Relaxed structures from a DFT study of a Ge dangling bond (backed by three O) near the interface of nitrided GeO2 on Ge(001)

They can include metastable forms and reference structures, such as a clean host or a free molecule. Learned potentials proposed many of the starting structures, and made any amorphous part.

A reaction's end (ClGe125H4N8O56, net moment 1 μB), relaxed in r2SCAN:
194
Lattice="11.3532 0 0 0 11.3532 0 0.4159 -0.037 28.0251" pbc="T T T"
O 5.496 0.083 0.222
O 5.678 5.451 0.184
O 0.147 6.178 0.242
Ge 1.194 0.919 0.839
Ge 6.958 6.545 0.8
Ge 4.519 10.04 0.774
Ge 10.65 10.577 0.943
Ge 4.483 4.388 0.988
Ge 1.511 7.071 1.046
Ge 9.57 3.581 1.079
Ge 7.718 1.945 1.228
Ge 5.893 8.451 2.066
Ge 0.182 2.722 2.209
Ge 2.946 11.253 2.241
Ge 8.805 0.061 2.313
Ge 8.624 5.529 2.267
Ge 0.163 8.68 2.255
Ge 5.811 2.85 2.389
Ge 2.962 5.66 2.383
Ge 7.321 9.87 3.548
Ge 10.068 7.101 3.556
Ge 4.373 1.346 3.655
Ge 1.55 4.165 3.671
Ge 4.446 7.146 3.655
Ge 10.158 1.425 3.811
Ge 7.213 4.268 3.827
Ge 1.605 9.908 3.787
Ge 0.131 5.657 5.017
Ge 5.863 11.278 5.006
Ge 2.974 2.772 5.101
Ge 5.814 5.734 5.149
Ge 3.038 8.491 5.139
Ge 8.678 8.481 5.052
Ge 8.682 2.835 5.164
Ge 0.195 11.341 5.184
Ge 7.252 1.357 6.486
Ge 4.39 4.24 6.495
Ge 10.095 4.283 6.527
Ge 1.581 7.031 6.48
Ge 7.259 7.129 6.54
Ge 4.458 9.924 6.518
Ge 10.096 9.893 6.512
Ge 1.586 1.405 6.587
Ge 5.828 2.806 7.879
Ge 2.983 5.638 7.941
Ge 8.68 5.697 7.927
Ge 0.175 8.466 7.897
Ge 3.027 11.327 7.937
Ge 8.675 11.323 7.927
Ge 0.151 2.851 7.955
Ge 5.841 8.519 7.97
Ge 4.424 1.405 9.331
Ge 7.238 4.256 9.287
Ge 10.11 7.093 9.344
Ge 1.606 9.874 9.325
Ge 10.075 1.417 9.366
Ge 1.575 4.239 9.382
Ge 4.405 7.073 9.371
Ge 7.27 9.933 9.368
Ge 5.838 0.007 10.745
Ge 8.627 2.886 10.744
Ge 0.177 11.294 10.715
Ge 3.007 2.798 10.758
Ge 5.845 5.64 10.758
Ge 0.168 5.69 10.766
Ge 2.996 8.489 10.818
Ge 8.688 8.501 10.755
Ge 1.604 1.33 12.139
Ge 7.18 1.483 12.15
Ge 4.424 4.211 12.174
Ge 10.049 4.328 12.158
Ge 1.562 7.06 12.247
Ge 7.276 7.08 12.168
Ge 4.469 9.933 12.194
Ge 10.119 9.894 12.164
Ge 8.662 0.059 13.416
Ge 11.46 2.789 13.396
Ge 3.028 5.597 13.597
Ge 5.894 8.494 13.603
Ge 3.062 11.331 13.63
Ge 5.758 2.813 13.694
Ge 8.681 5.763 13.679
Ge 11.46 8.459 13.676
Ge 10.031 1.456 14.838
Ge 1.502 4.098 14.836
Ge 7.339 10.044 14.897
Ge 7.268 4.25 14.995
Ge 4.46 7.055 14.99
Ge 1.623 9.887 14.978
Ge 4.359 1.38 15.226
Ge 9.972 7.215 15.291
Ge 11.54 0.091 16.135
Ge 0.313 5.685 16.226
Ge 8.714 2.858 16.325
Ge 2.738 8.13 16.325
Ge 6.02 5.807 16.405
Ge 2.502 2.554 16.482
O 1.671 6.753 16.537
Ge 9.024 9.283 16.512
Ge 5.945 11.284 16.473
O 7.247 7.016 16.933
N 1.187 1.347 17.158
H 9.649 3.686 17.198
N 10.429 10.334 17.183
O 4.921 10.142 17.383
Ge 7.213 1.6 17.755
O 11.511 4.759 17.769
O 5.697 2.519 17.996
N 2.945 3.64 17.965
O 5.357 5.296 17.966
O 3.136 8.229 18.038
N 8.039 9.419 18.117
Ge 7.297 7.799 18.518
Ge 4.676 3.804 18.574
Ge 4.506 9.043 18.687
Ge 1.514 0.681 18.813
Ge 1.545 4.466 18.824
Ge 11.084 9.646 18.778
O 1.357 10.28 18.803
O 11.195 7.905 18.865
O 3.183 0.985 19.198
O 5.704 7.884 19.181
N 8.182 1.161 19.306
O 1.886 6.022 19.537
Ge 8.418 10.658 19.478
O 8.342 6.928 19.577
O 8.499 4.067 19.785
O 0.357 1.016 20.075
Ge 0.495 6.891 20.146
O 10.013 10.207 20.062
O 4.1 9.759 20.209
O 1.044 3.611 20.256
O 4.8 3.835 20.323
Ge 3.888 0.073 20.528
Ge 8.429 2.491 20.61
Ge 8.868 5.61 20.558
O 7.214 10.176 20.649
O 5.375 0.947 20.713
O 10.589 5.829 20.767
Ge 11.618 2.366 21.168
H 3.805 6.258 21.314
Ge 5.367 2.562 21.392
O 1.145 7.846 21.443
O 9.91 2.46 21.571
O 7.08 2.702 21.758
O 2.794 0.183 21.868
O 8.075 5.673 22.125
Ge 7.381 10.025 22.365
O 8.182 8.494 22.566
O 1.178 2.276 22.676
O 4.184 2.588 22.706
Ge 2.761 1.557 22.951
O 5.723 7.163 22.971
Ge 7.457 6.996 23.079
Ge 1.514 7.387 23.082
O 8.379 11.284 23.064
Cl 5.426 10.223 23.179
O 1.602 5.613 23.289
O 3.065 8.053 23.549
O 11.549 8.224 23.901
Ge 4.494 7.266 24.207
O 2.973 0.847 24.524
O 4.183 5.575 24.575
Ge 2.515 5.088 24.729
Ge 8.645 -0.011 24.808
O 7.802 6.883 24.765
O 9.449 1.5 25.186
O 2.604 3.412 25.231
Ge 11.12 9.312 25.193
O 9.439 9.824 25.212
O 0.491 10.914 25.19
H 7.17 4.071 25.274
N 8.141 4.179 25.543
O 7.051 11.256 25.563
O 10.382 5.845 25.689
O 4.935 8.071 25.708
Ge 2.08 -0.008 25.76
Ge 8.639 5.871 25.892
O 1.831 6.194 25.887
O 5.046 1.876 26.128
O 2.706 9.752 26.064
Ge 8.905 2.744 26.329
Ge 3.45 2.53 26.548
Ge 11.65 6.599 26.594
O 11.415 8.347 26.634
Ge 6.37 0.933 26.81
Ge 3.919 8.828 26.935
N 2.278 1.202 27.118
O 10.221 3.401 27.308
N 7.732 1.921 27.447
O 8.374 6.763 27.385
H 10.469 10.268 27.599
O 3.728 3.692 27.83
O 3.097 7.575 27.859

A reaction's end (ClGe125H3N8O56), relaxed in r2SCAN:
193
Lattice="11.3532 0 0 0 11.3532 0 0.4159 -0.037 28.0251" pbc="T T T"
O 5.491 0.089 0.224
O 5.676 5.457 0.189
O 0.147 6.18 0.243
Ge 1.195 0.924 0.845
Ge 6.958 6.55 0.803
Ge 4.518 10.044 0.776
Ge 10.65 10.582 0.949
Ge 4.482 4.392 0.994
Ge 1.511 7.074 1.046
Ge 9.569 3.585 1.081
Ge 7.718 1.948 1.232
Ge 5.893 8.456 2.069
Ge 0.181 2.726 2.212
Ge 2.946 11.256 2.245
Ge 8.805 0.066 2.319
Ge 8.624 5.533 2.27
Ge 0.163 8.684 2.258
Ge 5.811 2.853 2.392
Ge 2.961 5.665 2.387
Ge 10.068 7.105 3.56
Ge 7.321 9.874 3.552
Ge 4.374 1.349 3.659
Ge 1.549 4.169 3.675
Ge 4.446 7.151 3.659
Ge 10.158 1.43 3.816
Ge 7.213 4.272 3.83
Ge 1.605 9.911 3.79
Ge 0.131 5.661 5.022
Ge 5.863 11.282 5.011
Ge 2.975 2.776 5.105
Ge 3.037 8.495 5.143
Ge 8.678 8.484 5.056
Ge 8.682 2.839 5.169
Ge 5.814 5.738 5.152
Ge 0.196 11.345 5.188
Ge 7.252 1.361 6.491
Ge 4.391 4.244 6.499
Ge 10.095 4.288 6.532
Ge 1.581 7.035 6.485
Ge 7.259 7.132 6.544
Ge 4.458 9.928 6.522
Ge 10.096 9.897 6.516
Ge 1.586 1.409 6.591
Ge 5.829 2.81 7.884
Ge 2.984 5.642 7.945
Ge 8.68 5.702 7.932
Ge 0.175 8.47 7.902
Ge 3.027 11.331 7.942
Ge 8.675 11.327 7.931
Ge 0.152 2.854 7.959
Ge 5.841 8.523 7.974
Ge 4.424 1.409 9.335
Ge 7.239 4.26 9.292
Ge 10.11 7.097 9.349
Ge 1.607 9.878 9.331
Ge 10.076 1.42 9.371
Ge 1.576 4.242 9.386
Ge 4.406 7.076 9.376
Ge 7.27 9.937 9.372
Ge 8.629 2.889 10.749
Ge 0.178 11.298 10.72
Ge 5.839 0.01 10.75
Ge 3.007 2.802 10.763
Ge 5.846 5.644 10.763
Ge 0.168 5.693 10.77
Ge 2.997 8.492 10.823
Ge 8.689 8.505 10.759
Ge 1.605 1.334 12.145
Ge 7.181 1.487 12.155
Ge 4.424 4.215 12.179
Ge 10.051 4.331 12.163
Ge 7.277 7.083 12.173
Ge 4.471 9.937 12.199
Ge 10.12 9.899 12.169
Ge 1.563 7.063 12.252
Ge 8.663 0.063 13.423
Ge 11.46 2.792 13.402
Ge 3.064 -0.019 13.635
Ge 3.028 5.599 13.602
Ge 5.895 8.497 13.607
Ge 5.759 2.817 13.699
Ge 8.683 5.766 13.683
Ge 11.461 8.463 13.681
Ge 10.032 1.459 14.846
Ge 1.503 4.1 14.844
Ge 7.34 10.046 14.902
Ge 7.27 4.253 14.999
Ge 4.461 7.058 14.994
Ge 1.624 9.891 14.984
Ge 4.361 1.382 15.232
Ge 9.975 7.217 15.296
Ge 11.541 0.094 16.142
Ge 0.316 5.689 16.234
Ge 8.715 2.863 16.332
Ge 2.74 8.133 16.329
Ge 6.022 5.809 16.408
Ge 2.504 2.556 16.49
O 1.677 6.753 16.54
Ge 9.026 9.284 16.517
Ge 5.948 11.287 16.478
O 7.247 7.02 16.934
N 1.187 1.35 17.167
H 9.649 3.692 17.205
N 10.432 10.334 17.188
O 4.921 10.146 17.387
Ge 7.215 1.603 17.762
O 11.517 4.77 17.781
O 5.698 2.518 18.01
N 2.95 3.646 17.97
O 5.366 5.297 17.972
O 3.139 8.23 18.042
N 8.04 9.421 18.12
Ge 7.298 7.801 18.521
Ge 4.68 3.808 18.582
Ge 4.509 9.047 18.691
Ge 1.512 0.682 18.822
Ge 1.552 4.47 18.833
Ge 11.088 9.644 18.782
O 1.359 10.28 18.806
O 11.203 7.902 18.867
O 3.18 0.991 19.207
O 5.706 7.888 19.186
N 8.185 1.161 19.312
Ge 8.42 10.657 19.483
O 1.897 6.018 19.561
O 8.344 6.927 19.577
O 8.499 4.066 19.788
O 0.355 1.008 20.086
O 10.014 10.2 20.066
Ge 0.499 6.89 20.152
O 4.101 9.762 20.212
O 1.044 3.601 20.254
O 4.798 3.843 20.331
Ge 3.888 0.076 20.533
Ge 8.428 2.491 20.616
Ge 8.87 5.61 20.56
O 5.374 0.951 20.72
O 7.215 10.176 20.652
O 10.591 5.827 20.768
Ge 11.615 2.364 21.173
Ge 5.365 2.566 21.396
O 1.14 7.848 21.451
O 9.908 2.461 21.578
O 7.079 2.704 21.763
O 2.795 0.182 21.875
O 8.076 5.672 22.126
Ge 7.378 10.023 22.368
O 8.175 8.491 22.571
O 1.177 2.277 22.681
O 4.181 2.591 22.711
Ge 2.76 1.558 22.955
O 5.712 7.15 22.962
Ge 7.446 6.992 23.077
Ge 1.51 7.39 23.089
O 8.376 11.283 23.067
Cl 5.422 10.217 23.182
O 1.608 5.615 23.287
O 3.07 8.046 23.536
O 11.55 8.23 23.911
Ge 4.494 7.266 24.209
O 2.972 0.852 24.53
O 4.181 5.576 24.584
Ge 2.512 5.092 24.734
Ge 8.642 -0.009 24.811
O 7.782 6.875 24.765
O 9.446 1.502 25.186
O 2.598 3.417 25.241
H 7.181 4.07 25.249
Ge 11.118 9.318 25.202
O 9.437 9.828 25.216
O 0.489 10.92 25.199
N 8.143 4.18 25.545
O 7.047 11.261 25.564
O 10.376 5.856 25.688
O 4.934 8.075 25.707
Ge 2.08 -0.004 25.766
Ge 8.633 5.874 25.892
O 1.824 6.206 25.882
O 5.046 1.884 26.132
O 2.706 9.754 26.062
Ge 8.905 2.746 26.331
Ge 3.449 2.535 26.554
Ge 11.645 6.605 26.597
O 11.412 8.353 26.642
Ge 6.368 0.938 26.813
Ge 3.918 8.83 26.936
N 2.28 1.204 27.125
O 10.219 3.406 27.31
O 8.37 6.766 27.386
N 7.735 1.92 27.45
H 10.468 10.276 27.604
O 3.727 3.697 27.836
O 3.096 7.576 27.859

A reaction's end (ClGe125H4N8O56, net moment 1 μB), relaxed in HSE06:
194
Lattice="11.3532 0 0 0 11.3532 0 0.4159 -0.037 28.0251" pbc="T T T"
O 5.572 0.024 0.155
O 5.681 5.462 0.217
O 0.198 6.169 0.235
Ge 6.978 6.544 0.794
Ge 4.548 10.049 0.759
Ge 1.204 0.925 0.873
Ge 4.505 4.393 1.023
Ge 10.663 10.578 0.978
Ge 9.571 3.569 1.098
Ge 1.511 7.082 1.079
Ge 7.715 1.936 1.218
Ge 5.905 8.449 2.061
Ge 0.184 2.72 2.233
Ge 2.974 11.256 2.243
Ge 8.805 0.066 2.325
Ge 8.635 5.528 2.273
Ge 0.159 8.678 2.292
Ge 5.827 2.852 2.406
Ge 2.974 5.669 2.4
Ge 10.063 7.101 3.578
Ge 7.321 9.87 3.551
Ge 4.38 1.352 3.668
Ge 1.552 4.174 3.681
Ge 4.46 7.154 3.664
Ge 10.157 1.426 3.824
Ge 7.228 4.27 3.836
Ge 1.626 9.911 3.793
Ge 0.132 5.66 5.029
Ge 5.866 11.279 5.013
Ge 2.975 2.778 5.109
Ge 3.05 8.493 5.149
Ge 8.672 8.484 5.063
Ge 8.689 2.838 5.178
Ge 5.821 5.735 5.154
Ge 0.203 11.341 5.186
Ge 7.252 1.359 6.491
Ge 4.391 4.245 6.498
Ge 10.099 4.287 6.539
Ge 1.584 7.036 6.485
Ge 7.256 7.131 6.549
Ge 4.462 9.929 6.528
Ge 10.099 9.896 6.514
Ge 1.585 1.41 6.591
Ge 5.826 2.808 7.881
Ge 2.983 5.641 7.944
Ge 8.678 5.7 7.933
Ge 0.175 8.469 7.9
Ge 3.025 11.33 7.941
Ge 8.677 11.326 7.929
Ge 0.15 2.852 7.963
Ge 5.84 8.521 7.98
Ge 4.42 1.41 9.332
Ge 7.234 4.258 9.288
Ge 10.107 7.097 9.346
Ge 1.6 9.879 9.328
Ge 10.07 1.421 9.371
Ge 1.574 4.242 9.384
Ge 4.4 7.077 9.376
Ge 7.27 9.937 9.37
Ge 5.835 0.01 10.744
Ge 8.619 2.887 10.749
Ge 0.169 11.298 10.718
Ge 3.002 2.801 10.759
Ge 5.841 5.641 10.757
Ge 0.161 5.69 10.765
Ge 2.989 8.493 10.819
Ge 8.686 8.505 10.757
Ge 1.596 1.336 12.139
Ge 7.169 1.487 12.155
Ge 4.421 4.212 12.173
Ge 10.04 4.331 12.158
Ge 1.551 7.064 12.242
Ge 7.27 7.082 12.164
Ge 4.464 9.937 12.19
Ge 10.11 9.902 12.168
Ge 8.644 0.059 13.423
Ge 11.445 2.789 13.397
Ge 3.057 -0.013 13.622
Ge 3.017 5.598 13.583
Ge 5.884 8.495 13.595
Ge 5.747 2.814 13.699
Ge 8.67 5.764 13.675
Ge 11.451 8.464 13.671
Ge 10.016 1.456 14.842
Ge 1.491 4.107 14.827
Ge 7.317 10.039 14.903
Ge 7.259 4.253 14.996
Ge 4.447 7.052 14.972
Ge 1.621 9.894 14.964
Ge 4.34 1.384 15.23
Ge 9.955 7.223 15.275
Ge 11.526 0.081 16.125
Ge 0.312 5.715 16.198
Ge 8.704 2.863 16.333
Ge 2.741 8.146 16.311
Ge 5.996 5.808 16.393
Ge 2.474 2.558 16.48
O 1.655 6.791 16.514
Ge 9.005 9.273 16.51
Ge 5.93 11.289 16.48
O 7.184 7.044 16.916
N 1.178 1.334 17.141
H 9.643 3.697 17.198
N 10.43 10.3 17.152
O 4.941 10.192 17.466
O 11.504 4.789 17.726
Ge 7.192 1.604 17.752
O 5.31 5.281 17.933
O 5.675 2.518 17.995
N 2.909 3.628 17.975
O 3.152 8.25 18.016
N 8.049 9.395 18.126
Ge 7.278 7.791 18.512
Ge 4.645 3.797 18.563
Ge 4.498 9.053 18.715
Ge 1.493 0.674 18.793
Ge 1.507 4.478 18.805
Ge 11.065 9.644 18.761
O 1.333 10.281 18.772
O 11.175 7.911 18.898
O 3.153 0.973 19.2
O 5.699 7.903 19.198
N 8.125 1.137 19.305
O 8.303 6.831 19.5
Ge 8.39 10.639 19.492
O 1.843 6.011 19.558
O 8.504 4.023 19.777
O 10.012 10.243 20.026
O 0.363 1.009 20.067
O 0.89 3.626 20.182
Ge 0.462 6.89 20.17
O 4.062 9.756 20.238
O 4.77 3.813 20.308
Ge 3.835 0.072 20.536
Ge 8.838 5.573 20.539
Ge 8.386 2.458 20.602
O 7.259 10.134 20.704
O 5.318 0.923 20.769
O 10.54 5.861 20.796
Ge 11.561 2.365 21.132
Ge 5.327 2.554 21.391
O 1.144 7.831 21.46
O 9.864 2.406 21.553
O 7.038 2.686 21.741
O 2.726 0.2 21.866
O 7.992 5.595 22.076
O 8.45 8.337 22.426
Ge 7.533 9.876 22.421
O 1.146 2.336 22.617
O 4.128 2.598 22.687
Ge 2.696 1.589 22.929
Ge 7.561 6.979 23.042
O 5.837 7.337 23.014
O 8.546 11.23 23.031
Ge 1.55 7.412 23.09
O 1.654 5.653 23.318
H 3.951 9.693 23.252
O 3.156 8.049 23.463
Cl 4.921 10.471 23.652
O 11.646 8.287 23.94
Ge 4.574 7.277 24.208
O 2.803 0.998 24.55
O 4.238 5.59 24.506
O 7.873 6.836 24.729
Ge 8.701 0.002 24.77
Ge 2.57 5.137 24.751
H 7.297 4.064 25.123
O 9.503 1.494 25.206
Ge 11.121 9.325 25.234
O 2.627 3.499 25.321
O 9.444 9.827 25.253
O 0.469 10.926 25.271
O 7.067 0.001 25.447
N 8.208 4.169 25.544
O 10.443 5.859 25.708
Ge 2.053 0.04 25.793
O 4.903 8.031 25.751
Ge 8.699 5.857 25.887
O 1.895 6.284 25.87
O 2.756 9.819 26.019
O 5.021 1.843 26.141
Ge 8.941 2.731 26.335
Ge 3.454 2.541 26.582
Ge 11.707 6.618 26.604
O 11.424 8.351 26.657
Ge 6.393 0.936 26.77
Ge 3.903 8.86 26.938
N 2.277 1.224 27.158
O 10.224 3.403 27.335
N 7.748 1.912 27.434
O 8.38 6.735 27.371
H 10.485 10.254 27.635
O 3.771 3.66 27.883
O 3.041 7.678 27.9

A reaction's end (ClGe125H4N8O56, net moment 1 μB), relaxed in HSE06:
194
Lattice="11.3532 0 0 0 11.3532 0 0.4159 -0.037 28.0251" pbc="T T T"
O 5.676 5.512 0.219
O 0.32 6.236 0.192
O 5.396 0.146 0.267
Ge 6.943 6.631 0.798
Ge 1.203 0.968 0.879
Ge 4.503 4.427 1.014
Ge 1.648 7.17 0.988
Ge 4.398 10.193 1.004
Ge 10.68 10.62 0.984
Ge 9.55 3.619 1.103
Ge 7.714 1.966 1.259
Ge 5.88 8.536 2.103
Ge 0.182 2.787 2.215
Ge 0.24 8.725 2.247
Ge 8.826 0.099 2.346
Ge 8.627 5.609 2.256
Ge 2.899 0.093 2.435
Ge 5.828 2.907 2.423
Ge 3.005 5.73 2.393
Ge 10.107 7.161 3.544
Ge 7.335 9.92 3.578
Ge 1.559 4.242 3.669
Ge 4.475 7.203 3.69
Ge 4.396 1.481 3.772
Ge 10.179 1.478 3.827
Ge 7.237 4.338 3.834
Ge 1.601 9.96 3.85
Ge 0.141 5.715 5.025
Ge 5.881 11.336 5.038
Ge 8.715 8.537 5.061
Ge 0.187 0.037 5.226
Ge 2.977 2.897 5.163
Ge 8.699 2.893 5.17
Ge 5.837 5.788 5.175
Ge 3.056 8.54 5.169
Ge 7.27 1.417 6.503
Ge 4.407 4.328 6.547
Ge 10.113 4.334 6.537
Ge 1.591 7.082 6.497
Ge 7.291 7.182 6.548
Ge 4.475 9.976 6.54
Ge 1.598 1.465 6.601
Ge 10.098 9.946 6.551
Ge 3.038 0.025 7.949
Ge 5.839 2.856 7.895
Ge 8.697 5.742 7.939
Ge 0.187 8.513 7.914
Ge 8.677 0.024 7.952
Ge 0.158 2.897 7.97
Ge 2.99 5.709 7.977
Ge 5.861 8.564 7.979
Ge 4.437 1.449 9.342
Ge 7.254 4.299 9.296
Ge 1.62 9.918 9.335
Ge 10.085 1.463 9.383
Ge 1.586 4.283 9.392
Ge 4.421 7.13 9.392
Ge 10.126 7.134 9.357
Ge 7.277 9.977 9.382
Ge 0.184 11.33 10.72
Ge 5.843 0.042 10.757
Ge 3.014 2.837 10.763
Ge 8.635 2.925 10.758
Ge 0.178 5.725 10.777
Ge 5.856 5.678 10.762
Ge 3.006 8.535 10.833
Ge 8.696 8.539 10.758
Ge 1.613 1.363 12.137
Ge 7.189 1.514 12.157
Ge 4.436 4.245 12.173
Ge 10.059 4.363 12.167
Ge 7.29 7.109 12.168
Ge 10.126 9.927 12.165
Ge 4.477 9.969 12.206
Ge 1.578 7.09 12.255
Ge 8.669 0.086 13.423
Ge 11.464 2.811 13.392
Ge 3.064 0.012 13.628
Ge 3.044 5.621 13.603
Ge 5.903 8.516 13.596
Ge 5.759 2.836 13.688
Ge 8.688 5.789 13.682
Ge 11.456 8.48 13.667
Ge 10.041 1.481 14.842
Ge 1.519 4.105 14.828
Ge 7.343 10.055 14.891
Ge 7.276 4.261 14.983
Ge 4.485 7.075 14.992
Ge 1.618 9.912 14.954
Ge 4.363 1.406 15.22
Ge 9.98 7.231 15.29
Ge 11.539 0.101 16.133
Ge 0.332 5.695 16.206
Ge 8.721 2.88 16.329
Ge 2.735 8.156 16.279
Ge 6.04 5.806 16.402
Ge 5.95 11.304 16.45
Ge 2.504 2.557 16.486
O 1.688 6.768 16.471
Ge 9.019 9.284 16.507
O 7.3 6.965 16.951
N 1.21 1.332 17.155
H 9.651 3.719 17.199
N 10.418 10.343 17.163
O 4.923 10.206 17.395
Ge 7.22 1.599 17.742
O 11.556 4.759 17.739
O 5.366 5.262 17.938
O 5.692 2.486 17.996
N 2.961 3.635 17.963
O 3.098 8.298 17.988
N 8.048 9.393 18.122
Ge 7.285 7.786 18.51
Ge 4.69 3.784 18.565
Ge 4.481 9.069 18.645
Ge 1.493 0.675 18.815
Ge 1.568 4.467 18.817
O 11.137 7.904 18.778
Ge 11.058 9.649 18.75
O 1.322 10.281 18.804
O 5.661 7.883 19.073
O 3.139 0.978 19.261
N 8.151 1.126 19.3
O 1.862 6.034 19.529
Ge 8.399 10.634 19.48
O 8.38 4.015 19.738
O 8.192 6.916 19.683
Ge 0.405 6.853 20.035
O 10.001 10.2 20.04
O 0.322 1.026 20.052
O 1.097 3.575 20.234
O 4.088 9.739 20.185
O 4.818 3.804 20.309
Ge 8.822 5.537 20.496
O 10.55 5.679 20.496
Ge 3.858 0.035 20.552
Ge 8.392 2.458 20.59
O 5.341 0.903 20.745
O 7.231 10.152 20.679
Ge 11.605 2.374 21.14
Ge 5.347 2.527 21.385
O 0.823 7.792 21.42
O 9.895 2.497 21.512
O 7.06 2.649 21.752
O 2.794 0.105 21.916
O 8.238 5.593 22.144
Ge 7.387 9.949 22.386
O 1.169 2.243 22.64
O 8.176 8.418 22.567
O 4.142 2.548 22.666
O 5.764 6.899 22.716
Ge 2.739 1.514 22.939
Ge 7.484 6.891 23.021
Ge 1.345 7.318 23.003
O 3.016 7.823 23.136
O 8.332 11.217 23.125
Cl 5.433 10.035 23.209
O 1.274 5.563 23.321
Ge 4.388 6.947 23.771
O 11.581 8.302 23.926
O 3.961 5.277 24.052
O 2.961 0.926 24.552
Ge 2.347 5.016 24.643
O 7.773 6.812 24.716
Ge 8.597 -0.014 24.859
O 9.385 1.507 25.2
H 7.237 4.103 25.219
Ge 11.15 9.361 25.228
O 9.48 9.877 25.275
O 0.595 10.909 25.3
O 2.449 3.439 25.384
O 4.753 7.544 25.353
N 8.162 4.205 25.611
O 7.019 11.254 25.636
Ge 2.206 -0.032 25.797
O 10.398 5.914 25.752
O 1.893 6.268 25.784
Ge 8.647 5.907 25.906
O 2.993 9.776 25.898
O 5.044 1.932 26.145
Ge 8.892 2.748 26.366
Ge 3.441 2.555 26.591
Ge 11.731 6.65 26.57
O 11.502 8.389 26.642
Ge 4.087 8.591 26.561
Ge 6.33 0.96 26.862
H 5.4 9.204 27.035
N 2.373 1.153 27.181
O 10.209 3.388 27.342
O 8.318 6.84 27.356
N 7.721 1.921 27.483
H 10.513 10.304 27.635
O 3.756 3.704 27.873
O 3.268 7.743 27.856
